DFT results

Calculations on AuCd2Zn (Fm-3m) with r²SCAN, from the Fermi surface yield an average plasma frequency ωp of 8.91 eV.

Calculations on PmPd4Hg (F-43m) with DFT-r2SCAN yield a D_calc of 11.73 g cm⁻³, a formation energy with respect to competing phases of -31 meV/atom and a N(EF) of 0.41 per eV per atom.

With PBE0, we obtain for CsRbSiO3 (C2/m) a static dielectric constant κ of 10.

With r²SCAN+U, we obtain for Rb4Cu2HgO4 (Pbam) a calculated direct band gap of 1.89 eV and a calculated Eg (with SOC) of 1.91 eV.

Calculations on the (101) surface of Ca4GaSe3 (Cmcm) with DFT-r2SCAN yield an E_surf of 0.5 J m-2.

Calculations on LiY2Au6(114) (I4/mmm) with DFT-r2SCAN yield a work function φ of 3.9 eV.

With DFT-r2SCAN, we obtain for Mg4HfN4 (P-1) an energy of the next band above the CBM at the same k-point, relative to the CBM of 1.44 eV, a minimum VB1–VB2 splitting over states near the VBM of 0.21 eV, a minimum eigenvalue of the hole effective-mass tensor of 2.06 m_e, a largest principal effective mass of holes of 7.95 m_e, a magnitude of the exchange splitting of the valence band edge of 0.00 eV and an energy separation to the next band at the valence band maximum of 0.32 eV.

With DFT-r2SCAN, we obtain for Be2SeS (I-42d) a volume per atom of 16 Å³ per atom.